DFT results

crystal, system, theory, result
H-terminated Si(100)-(2×1) (one H per dimer atom), "etch step (*Si)2(*SiH)CF + HF(g) → (*Si)(*SiH)CHF + *SiF (HF breaking the C-Si back bond; C in place of the reacting Si atom), A_cell = 1.18 nm²", r2SCAN+rVV10, "ΔE_ZPE, adsorbed reactant to TS -0.12 eV; ΔZPE (separated reactants → TS) -0.05 eV; ZPE correction to E_ads (before reaction) 0.07 eV; zero-point energy correction to the reaction energy relative to the separated reactants 0.14 eV"
"alpha-cristobalite SiO₂ (101) surface, single silanol coverage 4.9 /nm²", "reaction O-Hf(C5H5)(NMe2)2* + NH3 → O-Hf(C5H5)(NH2)(NMe2)* + HNMe2 (co-reactant's ligand exchange; following O-H* + HfCp(NMe2)3 → O-Hf(C5H5)(NMe2)2* + HNMe2; the grafted Hf is bonded to one O of the surface), in-plane supercell area 1.63 nm²", r2SCAN+rVV10, "change in activation energy on including ZPE, with the adsorbed state as the initial state -0.12 eV; ZPE(TS) − ZPE(separated reactants) -0.02 eV; ΔZPE_ads before reaction 0.10 eV"